DFT results

| crystal | symmetry | case | theory | remark | result |
|---|---|---|---|---|---|
| Mg6S2Se3Te | P3m1, #156 | P_S (site 1 of 2), sublattice concentration 1/6 | r²SCAN | doubtful: the moment doesn't fit the electron count, so bands are partly filled on this k-mesh | total spin magnetic moment of the cell 0.630 Bohr magnetons; maximum local spin moment 0.173 Bohr magnetons |
| PbB2GeO6 | R-3, #148 | In_Pb, sublattice concentration 1/4 | GGA-PBE | - | total spin magnetic moment of the cell 0.998 Bohr magnetons; maximum local spin moment 0.435 Bohr magnetons |
| w-BN | P6_3mc, #186 | neutral V_N, simulation box of 48 atoms | mBJ | - | total spin magnetic moment of the cell 1 Bohr magnetons; maximum local spin moment 0.433 Bohr magnetons |
| Ga3P2As | I-4m2, #119 | neutral V_P, simulation box of 30 atoms | GGA-PBE | doubtful: the moment doesn't fit the electron count, so bands are partly filled on this k-mesh | total spin magnetic moment of the cell 0.699 Bohr magnetons; maximum local spin moment 0.041 Bohr magnetons |
| K2PtF6 | P-3m1, #164 | O_F, 16.7% O-doped | GGA-PBE | - | total spin magnetic moment of the cell 1 Bohr magnetons; maximum local spin moment 0.691 Bohr magnetons |
| LiMgN | Pnma, #62 | neutral V_Li, simulation box of 24 atoms | r²SCAN | - | total spin magnetic moment of the cell 0.917 Bohr magnetons; maximum local spin moment 0.135 Bohr magnetons |
| K4ZnAs2 | R-3m | Au substituting for Zn, 1 in 4 | AM05 | - | total spin magnetic moment of the cell 1 Bohr magnetons; maximum local spin moment 0.141 Bohr magnetons |
| Sc2GeSiO7 | Cm, #8 | N_O (site 3 of 5), 14.3% N-doped | mBJ | - | total spin magnetic moment of the cell 1 Bohr magnetons; maximum local spin moment 0.616 Bohr magnetons |
| Rb2PbCl6 | Fm-3m, #225 | Ga_Pb, sublattice concentration 1/4 | r²SCAN | - | total spin magnetic moment of the cell 0.998 Bohr magnetons |
| Cd3SeTe2 | P3m1, #156 | neutral V_Cd (next to 1 Se and 3 Te), simulation box of 24 atoms | GGA-PBE | doubtful | total spin magnetic moment of the cell 0.319 Bohr magnetons; maximum local spin moment 0.049 Bohr magnetons |
| CrCl3 | - | Ti_Cr in a sheet, sublattice concentration 1/8 | PBE+U | - | total spin magnetic moment of the cell 22 Bohr magnetons; maximum local spin moment 2.899 Bohr magnetons |
| antifluorite Na2Se | Fm-3m, #225 | Sr_Na, sublattice concentration 1/32 | GGA-PBE | doubtful: the moment doesn't fit the electron count, so bands are partly filled on this k-mesh | total spin magnetic moment of the cell 0.742 Bohr magnetons; maximum local spin moment 0.008 Bohr magnetons |
| gamma-Ge3N4 | - | In_Ge (4-fold site), sublattice concentration 1/12 | GGA-PBE | doubtful: the moment doesn't fit the electron count, so bands are partly filled on this k-mesh | total spin magnetic moment of the cell 0.874 Bohr magnetons; maximum local spin moment 0.085 Bohr magnetons |
| L21 Co2FeSi | - | Ge_Si, 25% Ge-doped | LAK | - | total spin magnetic moment of the cell 24 Bohr magnetons; maximum local spin moment 3.145 Bohr magnetons |
| Cd3Se2Te | Cmc2_1, #36 | Sb_Se, sublattice concentration 1/12 | GGA-PBE | doubtful: the moment doesn't fit the electron count, so bands are partly filled on this k-mesh | total spin magnetic moment of the cell 0.586 Bohr magnetons; maximum local spin moment 0.305 Bohr magnetons |
| SrTiO3 | Cm, #8 | vanadium atom occupying a Ti lattice site, 25% V doping, +0.75% biaxial strain in the (11-20) plane | SCAN | - | total spin magnetic moment of the cell 1 Bohr magnetons; maximum local spin moment 0.919 Bohr magnetons |
| Li2IrReO6 | R-3, #148 | neutral V_Li, simulation box of 40 atoms | GGA-PBE | - | total spin magnetic moment of the cell 0.993 Bohr magnetons; maximum local spin moment 0.245 Bohr magnetons |
| Cd2Cl3Br | P3m1, #156 | S_Br, sublattice concentration 1/4 | PBEsol+D3(BJ) | - | total spin magnetic moment of the cell 1 Bohr magnetons; maximum local spin moment 0.562 Bohr magnetons |
| Ga2Al2Se3S | P3m1, #156 | Cl_Se (site 5 of 6), sublattice concentration 1/18 | HSE | doubtful | total spin magnetic moment of the cell 0.500 Bohr magnetons; maximum local spin moment 0.023 Bohr magnetons |
| InGa2Al3P6 | Cm, #8 | neutral V_P (site 1 of 6), simulation box of 36 atoms | GGA-PBEsol | doubtful: the moment doesn't fit the electron count, so bands are partly filled on this k-mesh | total spin magnetic moment of the cell 0.608 Bohr magnetons; maximum local spin moment 0.081 Bohr magnetons |
| Ga4Se3S | P3m1, #156 | Br_Se (site 2 of 3), sublattice concentration 1/12 | PBE+D3(BJ) | doubtful: the moment doesn't fit the electron count, so bands are partly filled on this k-mesh | total spin magnetic moment of the cell 0.556 Bohr magnetons; maximum local spin moment 0.029 Bohr magnetons |
| InGaSe2 | - | Pb_In in a sheet, sublattice concentration 1/8 | PBEsol+D3 | - | total spin magnetic moment of the cell 1 Bohr magnetons; maximum local spin moment 0.257 Bohr magnetons |
| GaSe | - | neutral V_Ga in a sheet, simulation box of 36 atoms | GGA-PBEsol | doubtful | total spin magnetic moment of the cell 0.998 Bohr magnetons |
| MgZn5O6 | Cm, #8 | Cu_Zn (site 5 of 5), sublattice concentration 1/15 | r²SCAN+D3(BJ) | - | total spin magnetic moment of the cell 1 Bohr magnetons; maximum local spin moment 0.660 Bohr magnetons |
| wurtzite AgI | - | Zn_Ag, 5.56% Zn-doped | WC | doubtful: the moment doesn't fit the electron count, so bands are partly filled on this k-mesh | total spin magnetic moment of the cell 0.750 Bohr magnetons; maximum local spin moment 0.273 Bohr magnetons |
| Li6SbBi | R-3m, #166 | Te_Bi, -0.5% equibiaxial strain in (0001) ∥ cubic {111}, replacing 1 in every 4 | GGA-PBE | doubtful: the moment doesn't fit the electron count, so bands are partly filled on this k-mesh | total spin magnetic moment of the cell 0.775 Bohr magnetons; maximum local spin moment 0.020 Bohr magnetons |
| GeSiO4 | P-421m | neutral Ge vacancy, 24-atom cell | GGA-PBEsol | doubtful: the moment doesn't fit the electron count, so bands are partly filled on this k-mesh | total spin magnetic moment of the cell 3.656 Bohr magnetons; maximum local spin moment 0.341 Bohr magnetons |
| WMoO6 | P21/m | N substituting for O (site 2 of 6), 8.33% N | r²SCAN | - | total spin magnetic moment of the cell 1 Bohr magnetons; maximum local spin moment 0.550 Bohr magnetons |
| CdI2-type MgBr2 | - | Se_Br, -0.5% biaxial strain in the (0001) plane, 1/18 doping | vdW-DF-cx | - | total spin magnetic moment of the cell 1 Bohr magnetons; maximum local spin moment 0.714 Bohr magnetons |
| MgO | Pm-3n, #223 | neutral H_i, simulation box of 24 atoms | PBEsol+D3(BJ) | doubtful | total spin magnetic moment of the cell 0.155 Bohr magnetons; maximum local spin moment 0.016 Bohr magnetons |
| Sc3InGa2N6 | Cm | neutral Sc vacancy (site 2 of 3), 24-atom cell | RPBE | doubtful: the moment doesn't fit the electron count, so bands are partly filled on this k-mesh | total spin magnetic moment of the cell 2.609 Bohr magnetons; maximum local spin moment 0.522 Bohr magnetons |
| Zn3SeTe2 | P3m1, #156 | Ga_Zn (site 5 of 6), 5.56% Ga-doped | GGA-PBEsol | doubtful | total spin magnetic moment of the cell 0.375 Bohr magnetons; maximum local spin moment 0.086 Bohr magnetons |